DFT results

silicon vacancy near the interface between SiO2 and Si0.75Ge0.25(001) strained to the Si lattice, 4.8 Å into the Si0.75Ge0.25 from interface 2, at a site bonded to 1 Ge + 3 Si / r2SCAN (remark: one site in one model; shallow levels aren't counted; a nearby site is lower; a lower state of another sort isn't counted) / charge state with minimum formation energy at the Si0.75Ge0.25 VBM: 0.00 e / stable charge state at the CBM of Si0.75Ge0.25: -1 e